Computed values

Within PBEsol + Boltzmann transport with a constant mean free path, Hf$_{2}$Pt$_{3}$ in I4/mmm (relaxed using the r2SCAN functional) (remark: not checked against measurements; the lattice has imaginary phonons at 295 K in one or more functionals) is found to have a transverse orbital magnetoresistance ratio averaged over three axes for field times mean free path of 100 T nm of 1.2 %, a transverse orbital magnetoresistance ratio averaged over three axes for field times mean free path of 1000 T nm of 36 %, a longitudinal orbital magnetoresistance Δρ/ρ at Bℓ = 100 T nm, averaged over three axes of 0.37 % and a longitudinal orbital magnetoresistance Δρ/ρ at Bℓ = 1000 T nm, averaged over three axes of 12 %.

Within LAK + Boltzmann transport with a constant mean free path, CoGa$_{3}$ in P4$_{2}$/mnm (relaxed using the r2SCAN functional) (remark: not checked against measurements) is found to have a transverse orbital magnetoresistance ratio averaged over three axes for field times mean free path of 100 T nm of 2.4 %, a transverse orbital magnetoresistance ratio averaged over three axes for field times mean free path of 1000 T nm of 73 %, a longitudinal orbital magnetoresistance Δρ/ρ at Bℓ = 100 T nm, averaged over three axes of 1.8 % and a longitudinal orbital magnetoresistance Δρ/ρ at Bℓ = 1000 T nm, averaged over three axes of 40 %.

Within HSE06 + Boltzmann transport with a constant mean free path, D024 HfPt$_{3}$ in P6$_{3}$/mmc (relaxed using the r2SCAN functional) (remark: not checked against measurements) is found to have a transverse orbital magnetoresistance ratio averaged over three axes for field times mean free path of 100 T nm of 1.4 %, a transverse orbital magnetoresistance ratio averaged over three axes for field times mean free path of 1000 T nm of 71 %, a longitudinal orbital magnetoresistance Δρ/ρ at Bℓ = 100 T nm, averaged over three axes of 0.24 % and a longitudinal orbital magnetoresistance Δρ/ρ at Bℓ = 1000 T nm, averaged over three axes of 4.9 %.

Within r²SCAN + Boltzmann transport with a constant mean free path, LaPd$_{2}$In in P6$_{3}$/mmc (relaxed using the r2SCAN functional) (remark: not checked against measurements) is found to have a transverse orbital magnetoresistance ratio averaged over three axes for field times mean free path of 100 T nm of 2.5 %, a transverse orbital magnetoresistance ratio averaged over three axes for field times mean free path of 1000 T nm of 43 %, a longitudinal orbital magnetoresistance Δρ/ρ at Bℓ = 100 T nm, averaged over three axes of 1.5 % and a longitudinal orbital magnetoresistance Δρ/ρ at Bℓ = 1000 T nm, averaged over three axes of 18 %.

Pd$_{3}$Bi in Pmma (r2SCAN-optimized geometry, lattice parameters a > b > c) was studied in PBEsol + Boltzmann transport with a constant mean free path (remark: not checked against measurements), where its transverse orbital magnetoresistance ratio averaged over three axes for field times mean free path of 100 T nm equals 2.3 %, its transverse orbital magnetoresistance ratio averaged over three axes for field times mean free path of 1000 T nm equals 50 %, its longitudinal orbital magnetoresistance Δρ/ρ at Bℓ = 100 T nm, averaged over three axes equals 1.2 % and its longitudinal orbital magnetoresistance Δρ/ρ at Bℓ = 1000 T nm, averaged over three axes equals 16 %.

Within r²SCAN + Boltzmann transport with a constant mean free path, Y$_{3}$Rh$_{2}$Si$_{3}$ in Cmcm (r²SCAN geometry, a < b < c setting) (remark: not checked against measurements) is found to have a transverse orbital magnetoresistance ratio averaged over three axes for field times mean free path of 100 T nm of 2.1 %, a transverse orbital magnetoresistance ratio averaged over three axes for field times mean free path of 1000 T nm of 50 %, a longitudinal orbital magnetoresistance Δρ/ρ at Bℓ = 100 T nm, averaged over three axes of 0.83 % and a longitudinal orbital magnetoresistance Δρ/ρ at Bℓ = 1000 T nm, averaged over three axes of 11 %.

Within r²SCAN + spin-orbit coupling + Boltzmann transport with a constant mean free path, HfNiP in Pnma (r2SCAN cell and atomic positions, with c > a > b) (remark: not checked against measurements) is found to have a transverse orbital magnetoresistance ratio averaged over three axes for field times mean free path of 100 T nm of 2.9 %, a transverse orbital magnetoresistance ratio averaged over three axes for field times mean free path of 1000 T nm of 65 %, a longitudinal orbital magnetoresistance Δρ/ρ at Bℓ = 100 T nm, averaged over three axes of 1.3 % and a longitudinal orbital magnetoresistance Δρ/ρ at Bℓ = 1000 T nm, averaged over three axes of 23 %.

ZrBeSi in P6$_{3}$/mmc (relaxed using the r2SCAN functional) was studied in r²SCAN + spin-orbit coupling + Boltzmann transport with a constant mean free path (remark: not checked against measurements), where its transverse orbital magnetoresistance ratio averaged over three axes for field times mean free path of 100 T nm equals 9.2 %, its transverse orbital magnetoresistance ratio averaged over three axes for field times mean free path of 1000 T nm equals 180 %, its longitudinal orbital magnetoresistance Δρ/ρ at Bℓ = 100 T nm, averaged over three axes equals 5.3 % and its longitudinal orbital magnetoresistance Δρ/ρ at Bℓ = 1000 T nm, averaged over three axes equals 58 %.

Within r²SCAN + Boltzmann transport with a constant mean free path, HfAu in P4/nmm (relaxed using the r2SCAN functional) (remark: not checked against measurements) is found to have a transverse orbital magnetoresistance ratio averaged over three axes for field times mean free path of 100 T nm of 0.44 %, a transverse orbital magnetoresistance ratio averaged over three axes for field times mean free path of 1000 T nm of 17 %, a longitudinal orbital magnetoresistance Δρ/ρ at Bℓ = 100 T nm, averaged over three axes of 0.26 % and a longitudinal orbital magnetoresistance Δρ/ρ at Bℓ = 1000 T nm, averaged over three axes of 7.2 %.

hexagonal Ti$_{5}$Si$_{3}$ (relaxed using the r2SCAN functional) was studied in PBEsol + Boltzmann transport with a constant mean free path (remark: not checked against measurements), where its transverse orbital magnetoresistance ratio averaged over three axes for field times mean free path of 100 T nm equals 0.99 %, its transverse orbital magnetoresistance ratio averaged over three axes for field times mean free path of 1000 T nm equals 29 %, its longitudinal orbital magnetoresistance Δρ/ρ at Bℓ = 100 T nm, averaged over three axes equals 0.33 % and its longitudinal orbital magnetoresistance Δρ/ρ at Bℓ = 1000 T nm, averaged over three axes equals 7.7 %.

Within HSE06 + Boltzmann transport with a constant mean free path, LuNi in Pnma (r2SCAN structure, axes b < c < a) (remark: not checked against measurements) is found to have a transverse orbital magnetoresistance ratio averaged over three axes for field times mean free path of 100 T nm of 0.96 %, a transverse orbital magnetoresistance ratio averaged over three axes for field times mean free path of 1000 T nm of 31 %, a longitudinal orbital magnetoresistance Δρ/ρ at Bℓ = 100 T nm, averaged over three axes of 0.64 % and a longitudinal orbital magnetoresistance Δρ/ρ at Bℓ = 1000 T nm, averaged over three axes of 18 %.

Within LAK + Boltzmann transport with a constant mean free path, CaRh$_{3}$B$_{2}$ in P6/mmm (relaxed using the r2SCAN functional) (remark: not checked against measurements) is found to have a transverse orbital magnetoresistance ratio averaged over three axes for field times mean free path of 100 T nm of 1.7 %, a transverse orbital magnetoresistance ratio averaged over three axes for field times mean free path of 1000 T nm of 47 %, a longitudinal orbital magnetoresistance Δρ/ρ at Bℓ = 100 T nm, averaged over three axes of 0.33 % and a longitudinal orbital magnetoresistance Δρ/ρ at Bℓ = 1000 T nm, averaged over three axes of 8.9 %.

CaHgSn in P6$_{3}$mc (relaxed using the r2SCAN functional) was studied in PBEsol + Boltzmann transport with a constant mean free path (remark: not checked against measurements), where its transverse orbital magnetoresistance ratio averaged over three axes for field times mean free path of 100 T nm equals 4.8 %, its transverse orbital magnetoresistance ratio averaged over three axes for field times mean free path of 1000 T nm equals 140 %, its longitudinal orbital magnetoresistance Δρ/ρ at Bℓ = 100 T nm, averaged over three axes equals 1.6 % and its longitudinal orbital magnetoresistance Δρ/ρ at Bℓ = 1000 T nm, averaged over three axes equals 18 %.

Within HSE06 + Boltzmann transport with a constant mean free path, YPt$_{2}$Si$_{2}$ in P4/nmm (relaxed using the r2SCAN functional) (remark: not checked against measurements) is found to have a transverse orbital magnetoresistance ratio averaged over three axes for field times mean free path of 100 T nm of 2.5 %, a transverse orbital magnetoresistance ratio averaged over three axes for field times mean free path of 1000 T nm of 54 %, a longitudinal orbital magnetoresistance Δρ/ρ at Bℓ = 100 T nm, averaged over three axes of 1.1 % and a longitudinal orbital magnetoresistance Δρ/ρ at Bℓ = 1000 T nm, averaged over three axes of 15 %.

TaNiB in Cmcm (structure optimized with r2SCAN, axes chosen so that b > a > c) was studied in LAK + Boltzmann transport with a constant mean free path (remark: not checked against measurements), where its transverse orbital magnetoresistance ratio averaged over three axes for field times mean free path of 100 T nm equals 1.3 %, its transverse orbital magnetoresistance ratio averaged over three axes for field times mean free path of 1000 T nm equals 46 %, its longitudinal orbital magnetoresistance Δρ/ρ at Bℓ = 100 T nm, averaged over three axes equals 0.52 % and its longitudinal orbital magnetoresistance Δρ/ρ at Bℓ = 1000 T nm, averaged over three axes equals 12 %.

Within PBEsol + Boltzmann transport with a constant mean free path, Hf2NiP in P21/m (r2SCAN structure, axes b < a < c) (remark: not checked against measurements) is found to have a transverse orbital magnetoresistance ratio averaged over three axes for field times mean free path of 100 T nm of 1.5 %, a transverse orbital magnetoresistance ratio averaged over three axes for field times mean free path of 1000 T nm of 43 %, a longitudinal orbital magnetoresistance Δρ/ρ at Bℓ = 100 T nm, averaged over three axes of 0.82 % and a longitudinal orbital magnetoresistance Δρ/ρ at Bℓ = 1000 T nm, averaged over three axes of 19 %.

Within LAK + Boltzmann transport with a constant mean free path, SrPtIn in Pnma (r2SCAN structure, axes b < a < c) (remark: not checked against measurements) is found to have a transverse orbital magnetoresistance ratio averaged over three axes for field times mean free path of 100 T nm of 2.7 %, a transverse orbital magnetoresistance ratio averaged over three axes for field times mean free path of 1000 T nm of 63 %, a longitudinal orbital magnetoresistance Δρ/ρ at Bℓ = 100 T nm, averaged over three axes of 1.4 % and a longitudinal orbital magnetoresistance Δρ/ρ at Bℓ = 1000 T nm, averaged over three axes of 23 %.

tetragonal LaPt$_{2}$Ge$_{2}$ (relaxed using the r2SCAN functional) was studied in PBEsol + Boltzmann transport with a constant mean free path (remark: not checked against measurements), where its transverse orbital magnetoresistance ratio averaged over three axes for field times mean free path of 100 T nm equals 2.5 %, its transverse orbital magnetoresistance ratio averaged over three axes for field times mean free path of 1000 T nm equals 61 %, its longitudinal orbital magnetoresistance Δρ/ρ at Bℓ = 100 T nm, averaged over three axes equals 0.80 % and its longitudinal orbital magnetoresistance Δρ/ρ at Bℓ = 1000 T nm, averaged over three axes equals 15 %.

Within HSE06 + Boltzmann transport with a constant mean free path, ThCr2Si2-type YIr$_{2}$Si$_{2}$ (relaxed using the r2SCAN functional) (remark: not checked against measurements) is found to have a transverse orbital magnetoresistance ratio averaged over three axes for field times mean free path of 100 T nm of 0.28 %, a transverse orbital magnetoresistance ratio averaged over three axes for field times mean free path of 1000 T nm of 13 %, a longitudinal orbital magnetoresistance Δρ/ρ at Bℓ = 100 T nm, averaged over three axes of 0.16 % and a longitudinal orbital magnetoresistance Δρ/ρ at Bℓ = 1000 T nm, averaged over three axes of 10 %.

Within r²SCAN + Boltzmann transport with a constant mean free path, ZrNiH in Cmcm (r2SCAN structure, axes a < c < b) (remark: not checked against measurements) is found to have a transverse orbital magnetoresistance ratio averaged over three axes for field times mean free path of 100 T nm of 1.3 %, a transverse orbital magnetoresistance ratio averaged over three axes for field times mean free path of 1000 T nm of 31 %, a longitudinal orbital magnetoresistance Δρ/ρ at Bℓ = 100 T nm, averaged over three axes of 0.82 % and a longitudinal orbital magnetoresistance Δρ/ρ at Bℓ = 1000 T nm, averaged over three axes of 16 %.

HfAg in P4/nmm (r2SCAN structure) was studied in r²SCAN + Boltzmann transport with a constant mean free path (remark: not checked against measurements), where its transverse orbital magnetoresistance ratio averaged over three axes for field times mean free path of 100 T nm equals 0.71 %, its transverse orbital magnetoresistance ratio averaged over three axes for field times mean free path of 1000 T nm equals 24 %, its longitudinal orbital magnetoresistance Δρ/ρ at Bℓ = 100 T nm, averaged over three axes equals 0.34 % and its longitudinal orbital magnetoresistance Δρ/ρ at Bℓ = 1000 T nm, averaged over three axes equals 11 %.

Rh$_{5}$Ga$_{2}$As in Pbam (structure optimized with r2SCAN, axes chosen so that b > a > c) was studied in r²SCAN + spin-orbit coupling + Boltzmann transport with a constant mean free path (remark: not checked against measurements), where its transverse orbital magnetoresistance ratio averaged over three axes for field times mean free path of 100 T nm equals 2.6 %, its transverse orbital magnetoresistance ratio averaged over three axes for field times mean free path of 1000 T nm equals 72 %, its longitudinal orbital magnetoresistance Δρ/ρ at Bℓ = 100 T nm, averaged over three axes equals 0.94 % and its longitudinal orbital magnetoresistance Δρ/ρ at Bℓ = 1000 T nm, averaged over three axes equals 19 %.

Within LAK + Boltzmann transport with a constant mean free path, YRh$_{3}$B$_{2}$ in P6/mmm (relaxed using the r2SCAN functional) (remark: not checked against measurements) is found to have a transverse orbital magnetoresistance ratio averaged over three axes for field times mean free path of 100 T nm of 1.3 %, a transverse orbital magnetoresistance ratio averaged over three axes for field times mean free path of 1000 T nm of 45 %, a longitudinal orbital magnetoresistance Δρ/ρ at Bℓ = 100 T nm, averaged over three axes of 0.59 % and a longitudinal orbital magnetoresistance Δρ/ρ at Bℓ = 1000 T nm, averaged over three axes of 15 %.

ZrBi$_{2}$ in Pnnm (structure optimized with r2SCAN, axes chosen so that b > a > c) was studied in r²SCAN + Boltzmann transport with a constant mean free path (remark: not checked against measurements; without dispersion, so weakly bound layers or chains may lie too far apart), where its transverse orbital magnetoresistance ratio averaged over three axes for field times mean free path of 100 T nm equals 5.7 %, its transverse orbital magnetoresistance ratio averaged over three axes for field times mean free path of 1000 T nm equals 130 %, its longitudinal orbital magnetoresistance Δρ/ρ at Bℓ = 100 T nm, averaged over three axes equals 2.0 % and its longitudinal orbital magnetoresistance Δρ/ρ at Bℓ = 1000 T nm, averaged over three axes equals 19 %.

La$_{2}$Ni$_{2}$In in P4/mbm (relaxed using the r2SCAN functional) was studied in r²SCAN + spin-orbit coupling + Boltzmann transport with a constant mean free path (remark: not checked against measurements), where its transverse orbital magnetoresistance ratio averaged over three axes for field times mean free path of 100 T nm equals 4.2 %, its transverse orbital magnetoresistance ratio averaged over three axes for field times mean free path of 1000 T nm equals 82 %, its longitudinal orbital magnetoresistance Δρ/ρ at Bℓ = 100 T nm, averaged over three axes equals 1.4 % and its longitudinal orbital magnetoresistance Δρ/ρ at Bℓ = 1000 T nm, averaged over three axes equals 20 %.

MgRh$_{6}$As$_{4}$ in P$\bar{6}$m2 (relaxed using the r2SCAN functional) was studied in r²SCAN + Boltzmann transport with a constant mean free path (remark: not checked against measurements), where its transverse orbital magnetoresistance ratio averaged over three axes for field times mean free path of 100 T nm equals 3.3 %, its transverse orbital magnetoresistance ratio averaged over three axes for field times mean free path of 1000 T nm equals 79 %, its longitudinal orbital magnetoresistance Δρ/ρ at Bℓ = 100 T nm, averaged over three axes equals 2.1 % and its longitudinal orbital magnetoresistance Δρ/ρ at Bℓ = 1000 T nm, averaged over three axes equals 26 %.

Within PBEsol + Boltzmann transport with a constant mean free path, L12 Al$_{3}$Sc in Pm$\bar{3}$m (relaxed using the r2SCAN functional) (remark: not checked against measurements) is found to have a transverse orbital magnetoresistance ratio averaged over three axes for field times mean free path of 100 T nm of 0.48 %, a transverse orbital magnetoresistance ratio averaged over three axes for field times mean free path of 1000 T nm of 18 %, a longitudinal orbital magnetoresistance Δρ/ρ at Bℓ = 100 T nm, averaged over three axes of 0.32 % and a longitudinal orbital magnetoresistance Δρ/ρ at Bℓ = 1000 T nm, averaged over three axes of 12 %.

Y$_{2}$Ni$_{3}$Si$_{5}$ in Ibam (structure optimized with r2SCAN, axes chosen so that b > a > c) was studied in HSE06 + Boltzmann transport with a constant mean free path (remark: not checked against measurements), where its transverse orbital magnetoresistance ratio averaged over three axes for field times mean free path of 100 T nm equals 4.3 %, its transverse orbital magnetoresistance ratio averaged over three axes for field times mean free path of 1000 T nm equals 90 %, its longitudinal orbital magnetoresistance Δρ/ρ at Bℓ = 100 T nm, averaged over three axes equals 2.0 % and its longitudinal orbital magnetoresistance Δρ/ρ at Bℓ = 1000 T nm, averaged over three axes equals 33 %.

Within r²SCAN + spin-orbit coupling + Boltzmann transport with a constant mean free path, Ta$_{5}$B$_{6}$ in Cmmm (structure optimized with r2SCAN, axes chosen so that b > c > a) (remark: not checked against measurements) is found to have a transverse orbital magnetoresistance ratio averaged over three axes for field times mean free path of 100 T nm of 1.7 %, a transverse orbital magnetoresistance ratio averaged over three axes for field times mean free path of 1000 T nm of 50 %, a longitudinal orbital magnetoresistance Δρ/ρ at Bℓ = 100 T nm, averaged over three axes of 0.57 % and a longitudinal orbital magnetoresistance Δρ/ρ at Bℓ = 1000 T nm, averaged over three axes of 13 %.

YPtSi in Pnma (r2SCAN structure, axes b < a < c) was studied in r²SCAN + spin-orbit coupling + Boltzmann transport with a constant mean free path (remark: not checked against measurements), where its transverse orbital magnetoresistance ratio averaged over three axes for field times mean free path of 100 T nm equals 2.9 %, its transverse orbital magnetoresistance ratio averaged over three axes for field times mean free path of 1000 T nm equals 79 %, its longitudinal orbital magnetoresistance Δρ/ρ at Bℓ = 100 T nm, averaged over three axes equals 1.2 % and its longitudinal orbital magnetoresistance Δρ/ρ at Bℓ = 1000 T nm, averaged over three axes equals 19 %.

Ca2Au2Pb in P4/mbm (r2SCAN structure) was studied in LAK + Boltzmann transport with a constant mean free path (remark: not checked against measurements), where its transverse orbital magnetoresistance ratio averaged over three axes for field times mean free path of 100 T nm equals 2.6 %, its transverse orbital magnetoresistance ratio averaged over three axes for field times mean free path of 1000 T nm equals 39 %, its longitudinal orbital magnetoresistance Δρ/ρ at Bℓ = 100 T nm, averaged over three axes equals 0.75 % and its longitudinal orbital magnetoresistance Δρ/ρ at Bℓ = 1000 T nm, averaged over three axes equals 9.1 %.

C40 NbSi$_{2}$ (relaxed using the r2SCAN functional) was studied in PBEsol + Boltzmann transport with a constant mean free path (remark: not checked against measurements), where its transverse orbital magnetoresistance ratio averaged over three axes for field times mean free path of 100 T nm equals 0.63 %, its transverse orbital magnetoresistance ratio averaged over three axes for field times mean free path of 1000 T nm equals 27 %, its longitudinal orbital magnetoresistance Δρ/ρ at Bℓ = 100 T nm, averaged over three axes equals 0.49 % and its longitudinal orbital magnetoresistance Δρ/ρ at Bℓ = 1000 T nm, averaged over three axes equals 21 %.